compound; symmetry; method; result
CaCu3Ga2Ru2O12; C2/m; r2SCAN; "mh* along a 0.20 m_0; hole effective mass along b 1.5 m_0; hole effective mass mh* normal to the (001) plane 5.4 m_0"
rhombohedral BaPt2Cu; No. 160; r2SCAN; "real part of the dielectric function at 633 nm 0.50; ε2 at 633 nm 12"
tetragonal Sr3LaZn4; No. 123; r2SCAN; "mean Sr Bader volume 21.9 Å³; mean La Bader volume 26.4 Å³; mean Zn Bader volume 33.9 Å³"
SmMgPd; P-62m; r2SCAN; "shear elastic modulus 20.5 GPa; Young modulus 56.1 GPa; Poisson ratio (ν) 0.37; crystal density 6.96 g/cm³; modulus of hydrostatic compression 72.0 GPa; universal anisotropy index A^U 0.40"
Cr3Si-type Ti3Hg; -; r2SCAN; "ħω_p (intraband, unscreened) 2.25 eV; lowest plasmon frequency 6.56 eV; plasmonic figure of merit −ε′/ε″ at 633 nm 0.41; αs (opaque sample) 37 %; light transmittance τv of a 10 nm layer 25 %; average imaginary part of the interband relative permittivity (800–2500 nm) 58"
rhombohedral cesium hexafluorobismuthate (CsBiF6); No. 148; r2SCAN with spin–orbit coupling; "SOC-induced valence-band spin splitting 0.00 meV; α (VB spin splitting) 0.00 eV Å; magnitude of the conduction-band spin splitting 0.00 meV; conduction band spin splitting parameter αc 0.00 eV Å"
CsCl-type LuPd; -; r2SCAN; "absorptive part of the interband relative permittivity at 0.5 eV 1.2; absorptive part of the interband relative permittivity at 0.75 eV 1.3; absorptive part of the interband relative permittivity at 1 eV 6.0; absorptive part of the interband relative permittivity at 1.25 eV 13; absorptive part of the interband relative permittivity at 1.5 eV 12; absorptive part of the interband relative permittivity at 2 eV 4.1"
tetragonal KNaWO2F4; No. 129; r2SCAN shifted to the HSE06 gap; "real part of the refractive index at 589 nm with the electric field perpendicular to c 1.50; index of refraction for c-polarized light (589 nm) 1.87"